Calculated properties

Task: estimate the r²SCAN result for Si-site Ge at an a-type TED in SiC (P6₃mc) (4H polytype, b = 1/3⟨11-20⟩, line direction [0001], slip plane (11̄00), lowest-energy core found, defect spacing 10.1 Å along the line) (remark: this method missed its lab check in Si; may not be converged with the cell's size; a better reconstructed core would probably bind less).
Answer: E_b to the dislocation (E_b > 0 attractive), E_F − E_VBM = 0.69 eV 0.69 eV and E_b to the dislocation (E_b > 0 attractive), E_F − E_VBM = 1.38 eV 0.88 eV